DFT results

formula  system  method  remark  result
reaction Ru(tmm)(CO)3* → Ru(CH2C(CH)CH2)(CO)3* + H* on Ru(0001) precovered with 10.1 H per nm²  1.59 nm² cell, tmm: trimethylenemethane  harmonic transition-state theory on optB88-vdW//rev-vdW-DF2  the same calculation in rev-vdW-DF2 missed its lab check on clean surfaces' barriers; the search may have missed a lower arrangement of the layer; may be too fast, as any rise to the separated fragments isn't counted  log10 of the probability of reaction per impinging gas molecule at 300 °C, provided the layer does not block it 0.0
elementary step SiCl(CH$_{3}$)$_{3}$* + * → SiCl(CH$_{3}$)$_{2}$* + CH$_{3}$* on Mo(110)  -  harmonic transition-state theory on RPBE//rev-vdW-DF2  the path may rise further; only an estimate, as no saddle converged; a reactant or product has no intact minimum; further bonds break past the saddle  reactive sticking coefficient at 300 °C (log10) -13.1